DFT results

We ran DFT-PBEsol on Ti4C2SbP in P-6m2, hexagonal and found that its DOS within ~0.4 eV of EF is 0.490 states/eV per atom.
When Ba3In2Bi4 in C2/m, monoclinic is calculated with r2SCAN+SOC, the DOS within ~0.2 eV of EF is 0.191 states/eV per atom.
When an Ag atom occupying a Cu lattice site (Ag(Cu)) (site 1 of 3) in Zr2NiCu3Si4 in P-4m2, tetragonal (1 out of 12) is calculated with DFT-PBEsol, the energy of substitution is 1.24 eV.
We ran DFT (r2SCAN) on Ti4CSb2 in I4/mmm, tetragonal and found that its ΔHf is -0.68 eV per atom.
When Ag substituting for Si in Mg2SiO4 in P-3m1 (1 in 4) is calculated with vdW-DF2, the total magnetic moment per cell is 0.999 Bohr magnetons and the largest atomic spin magnetic moment is 0.543 Bohr magnetons.
When the (11-20) surface of ordered Cd0.2Zn0.8S0.4Se0.6 in R3m, rhombohedral (t_film = 4.0 Å) is calculated with mBEEF, the CBM depth below vacuum is 3.47 eV.
We ran DFT (LDA) on WRu3Si2 in P4/mmm, tetragonal and found that its ΔHf is -0.49 eV per atom.
We ran DFT-PBEsol on a Hg atom occupying a Ga lattice site (Hg(Ga)) in ordered Ga0.5Al0.5BAs2 in Amm2, orthorhombic (1 out of 4) and found that its energy of substitution is 1.26 eV.
We ran DFT-PBEsol on the (11-20) surface of CoCu6Al in R-3m (10.1 Å film) (remark: doubtful) and found that its spin polarization near the Fermi level is -53.57 %.
When a neutral Te vacancy (V(Te)) in Sr4SbTe3 in Pm-3m, cubic (32-atom supercell) is calculated with DFT (r2SCAN), the mean radial displacement of the defect's first coordination shell (positive outward) is 0.185 Å and the largest host-atom relaxation distance is 0.198 Å.
We ran DFT (r2SCAN) on TiPtGe2 in Pmc2_1, orthorhombic and found that its ΔHf is -0.48 eV per atom.
When a Ta atom occupying a Nb lattice site (Ta(Nb)) in TiNb2Sn in P4_2/mmc, tetragonal (1 out of 16) is calculated with PET-OMAD-S (machine-learned potential), the energy of substitution is 0.19 eV.
We ran rev-vdW-DF2 on ordered CrGaSe0.5S2.5 in Cm, monoclinic and found that its ΔHf is -0.74 eV per atom.
When a Ga atom occupying a Hg lattice site (Ga(Hg)) (site 1 of 3) in MgHg3Zn2Te6 in P3m1, trigonal (1 out of 9) is calculated with r2SCAN+D3(BJ), the theoretical maximum bandgap in the neighbourhood of the Fermi energy is 0.280 eV and the theoretical highest occupied to lowest unoccupied eigenvalue gap is 0.000 eV.
When Ni substituting for Au in LaAuAgGe2 in I-4m2 (11.1% Ni) is calculated with hybrid DFT (HSE06), the DOS within ~0.4 eV of EF is 0.242 states/eV per atom.
We ran DFT-PBEsol on Ru substituting for Pt in L12 Fe3Pt in Pm-3m (1 in 8) and found that its energy of substitution is 1.17 eV.
When a neutral W antisite on the Ta site (W(Ta)) (3-fold site) in Ta2NbWC3 in R3m, rhombohedral (relative to the pure elements, supercell of 28 atoms) is calculated with hybrid DFT (HSE06) (remark: doubtful: it includes the strain energy of another functional's geometry), the formation energy E_f is 1.05 eV.
We ran DFT (r2SCAN) on SrCa3Ir2Rh6 in R3m and found that its ΔHf is -0.42 eV per atom.
When AuSnBi in R3, rhombohedral is calculated with hybrid DFT (HSE06), the DOS within ~0.4 eV of EF is 0.391 states/eV per atom.
When the (1 0 1) surface of Cu2Al5 in I4/mmm, tetragonal (t_film = 8.3 Å) is calculated with GAM (remark: doubtful), the DOS within ~0.2 eV of EF is 0.359 states/eV per atom.
When a neutral C interstitial defect (C(i)) in Mg8ScPt6 in R-3, rhombohedral (30-atom supercell) is calculated with DFT (r2SCAN), the largest host-atom relaxation distance is 0.306 Å.
We ran BEEF-vdW on the (10-10) surface of Ru3Ir2Co in P-3m1 (9.2 Å film) and found that its DOS within ~0.2 eV of EF is 1.365 states/eV per atom, its spin polarization near the Fermi level is -7.24 % and its largest atomic spin magnetic moment is 1.569 Bohr magnetons.
When a Mo atom occupying a Mg lattice site (Mo(Mg)) in chalcopyrite MgGeAs2 (1 out of 8) is calculated with DD-r2SCANH (remark: doubtful), the theoretical maximum bandgap in the neighbourhood of the Fermi energy is 0.826 eV.
We ran DFT-PBEsol on a neutral Te vacancy (V(Te)) in ordered CdS0.25Se0.25Te0.5 in Pmm2, orthorhombic (32-atom supercell) and found that its mean radial displacement of the defect's first coordination shell (positive outward) is -0.138 Å and its largest host-atom relaxation distance is 0.819 Å.